First-principles data

At the r2SCAN level, LaMg3P3 in P63/mmc shows a ΔHf of -1.1 eV per atom.